Within r2SCAN with HSE06 band edges, As on P's site in 2-MnP4 in P-1 (site 2i at 0.3 0.65 0.42, in the growth that favours it most) (remark: further charges may be stable) is found to have a defect formation energy at the valence band maximum (q = 0) of 0.32 eV. Within r2SCAN+SOC, Ca$_3$GaAs$_3$ in Pnma, No. 62 (remark: The undoped crystal's own electrons and holes change the coefficient by 10 μV/K or more up to 10¹⁹ per cm³ at 900 K, and the second set's often at heavier doping and lower temperature too. Those values hang on the gap, and on giving electrons and holes the same relaxation time. r2SCAN usually makes a gap too narrow. HSE06 gives these bands a gap of 0.95 eV) is found to have an intrinsic carrier density at room temperature of 2e+13 cm⁻³.